Computed values

Crystal, Space group, Functional, Magnetic moment [μ_B/atom]
ScInTe3, Fddd, r²SCAN+rVV10, 0.00
ReNiOs2, Cmcm, DFT-r2SCAN, 0.00